First-principles data

GeC$_3$O$_8$ [#5], gallium substitutional on carbon (site 2 of 2), 1 of 6 replaced / B3LYP / computed HOMO-LUMO gap: 0.000 eV / net μ$_{spin}$ per cell: 1 μB / largest on-site spin moment: 0.221 μB
6H-silicon carbide [#186], antimony substitutional on silicon (site 1 of 3), doped with 5.56% antimony / DFT-PBE / computed HOMO-LUMO gap: 0.000 eV
SnSi$_2$Ge$_3$ [#119], neutral native silicon interstitial, 54-atom host supercell / AM05 / computed HOMO-LUMO gap: 0.000 eV
Ge$_3$Si$_{11}$ [#8], bismuth substitutional on germanium (site 2 of 3), 1 of 6 replaced / r²SCAN+rVV10 / computed HOMO-LUMO gap: 0.000 eV
Hg$_3$ZnSe$_2$Te$_2$ [#1] / LAK / computed HOMO-LUMO gap: 0.000 eV
Ga$_2$S$_2$Te [#109], arsenic substitutional on tellurium, doped with 25% arsenic / B3LYP / computed HOMO-LUMO gap: 1.742 eV / net μ$_{spin}$ per cell: 1 μB / largest on-site spin moment: 0.399 μB
W2SSeTe2 [P3m1, #156], As replacing S (As_S), 1 in every 4 substituted / r²SCAN+rVV10 (remark: doubtful: the moment doesn't fit the electron count, so bands are partly filled on this k-mesh) / computed HOMO-LUMO gap: 0.000 eV
CdZnSeTe [Cm] / DFT-PBE / computed HOMO-LUMO gap: 0.195 eV / computed widest band gap in the vicinity of the Fermi level: 0.235 eV
K$_5$NaSb$_2$O$_8$ [#3], nitrogen substitutional on oxygen (site 2 of 4), doped with 6.25% nitrogen / PW91 / computed HOMO-LUMO gap: 0.860 eV
InGa$_3$Al$_2$P$_6$ [#156], neutral missing phosphorus atom (site 4 of 6), 36-atom host supercell / DFT-HSE06 / computed HOMO-LUMO gap: 0.000 eV / net μ$_{spin}$ per cell: 1 μB / largest on-site spin moment: 0.125 μB
SnPt$_3$S$_6$Se$_2$ [#156], antimony substitutional on selenium (site 2 of 2), 1 of 6 replaced / DFT (LDA) / computed HOMO-LUMO gap: 0.000 eV
ordered In$_{0.75}$Ga$_{0.25}$As [#160] / DFT-r2SCAN / computed HOMO-LUMO gap: 0.026 eV
Ga$_3$PSb$_2$ [#156], mercury substitutional on gallium (site 6 of 6), doped with 16.7% mercury / PBE+D3(BJ) / computed HOMO-LUMO gap: 0.000 eV
AgCrSe$_2$ (silver chromium diselenide) [#160], lead substitutional on silver, doped at 1 in 7, biaxially strained by +1% in the (0001) plane / r²SCAN+rVV10 / computed HOMO-LUMO gap: 0.000 eV
Cu$_2$HgBr$_4$ [#121], cadmium substitutional on mercury, 1 of 5 replaced / DFT-HSE06 / computed HOMO-LUMO gap: 1.624 eV
CdHgSeTe [#160], indium substitutional on mercury, 1 of 7 replaced / PBE+D3 / computed HOMO-LUMO gap: 0.000 eV
GaAlO$_3$ [#8], nitrogen substitutional on oxygen (next to 3 Ga), doped with 16.7% nitrogen / HSE06@PBE / computed HOMO-LUMO gap: 1.774 eV / net μ$_{spin}$ per cell: 1 μB / largest on-site spin moment: 0.294 μB
Sn$_3$PtS$_8$ [#2], antimony substitutional on sulfur (site 1 of 4), 1 of 16 replaced / HSEsol / computed HOMO-LUMO gap: 0.000 eV / largest on-site spin moment: 0.250 μB
2H-copper indium oxide [#194], neutral lithium interstitial, 32-atom host supercell / PBE+D3 / computed HOMO-LUMO gap: 0.000 eV
cadmium chromium sulfide thiospinel, neutral chromium-on-cadmium antisite, 28-atom host supercell / PBEsol0 / computed HOMO-LUMO gap: 1.779 eV / net μ$_{spin}$ per cell: 28 μB / largest on-site spin moment: 3.329 μB
ordered Si$_{0.5}$Ge$_{0.5}$ [#6] / GFN1-xTB (tight binding) / computed HOMO-LUMO gap: 0.162 eV
AgBiAsI [R3m], neutral I-on-Bi antisite, 28-atom cell / DFT-HSE06 / computed HOMO-LUMO gap: 0.545 eV
PbSnO$_3$ (lead metastannate) [#63], neutral missing tin atom, 30-atom host supercell / B3LYP / computed HOMO-LUMO gap: 1.988 eV
Ga$_2$AlB$_2$P$_5$ [#8], silicon substitutional on phosphorus (next to 4 Ga), 1 of 15 replaced / DFT (LDA) / computed HOMO-LUMO gap: 0.000 eV